Computed values

Compound & Space group & System & Theory & Remark & Result \\
\hline
tetragonal GaIn$_4$Mg$_5$ & P4/mmm, #123 & lead on the indium site (site 2 of 2), 1 in every 16 substituted & r²SCAN & doubtful & substitution energy 0.17 eV \\
monoclinic Ga$_4$NP$_2$As & Cm, #8 & (010) surface, 3.7 Å thin film & PBEsol & - & electron affinity (EA) 3.49 eV \\
Sc3NiZn2 & Cmmm & - & PET-OMat-S (machine-learned potential) & - & compression modulus 80 GPa \\
Zr8C4O3 & C2/m & N substituting for C (site 3 of 3), 1 in 8 & PBEsol & - & mean density of states in a window of roughly ±0.4 eV centred on E$_F$ 0.362 states/eV per atom \\
PdSiS3 & C2/m & Fe substituting for Pd, 1 in 6 & r²SCAN+rVV10 & doubtful & calculated maximum gap around the Fermi energy 0.832 eV; calculated highest occupied to lowest unoccupied eigenvalue gap 0.832 eV \\
monoclinic ScY$_2$LaO$_6$ & Cm, #8 & (010) surface, 5.6 Å thin film & HSE06 & - & ionization potential 4.97 eV \\
trigonal CdBeSSe & P3m1, #156 & neutral sulfur monovacancy, 36-atom supercell & PBEsol & - & calculated maximum gap around the Fermi energy 1.017 eV; calculated highest occupied to lowest unoccupied eigenvalue gap 1.017 eV \\
NbNi3 & P63/mmc & (10-10) surface, 8.8 Å film & MS-PBEl & - & vacuum work function 4.35 eV \\
VMgI$_4$ & - & neutral iodine-on-vanadium antisite defect in a sheet, 36-atom supercell & HSEsol & - & calculated maximum gap around the Fermi energy 1.978 eV; calculated highest occupied to lowest unoccupied eigenvalue gap 0.797 eV; net spin magnetisation per cell 16 μB; highest spin moment of any atom 2.685 μB \\
Gd2Ge2O7 & P1 & neutral Gd vacancy (site 2 of 4), 44-atom cell, from the pure elements & r²SCAN & doubtful: it includes the strain energy of another functional's geometry & formation energy E$_f$ 14.85 eV \\
monoclinic RuTiO$_3$ & P2$_1$/m, #11 & (100) surface, 10.4 Å thin film & HSE06 & - & ionization potential 5.79 eV \\
Bi2SeS3 & Cm & - & HSE06+D3 & - & calculated band-gap energy 1.74 eV \\